Calculated properties

Calculations on CdSr2O3 [Imm2] (+2.4% biaxial strain in the (001) plane, other dimensions held) with DFT-HSE06 yield a calculated smallest direct gap of 2.942 eV, an energy relative to the unstrained cell of 10.64 meV/atom and a mean in-plane stress, positive in tension of 4.388 GPa.

Calculations on Ga2S2BrI [Pmm2] with r²SCAN0 yield a calculated smallest direct gap of 2.686 eV.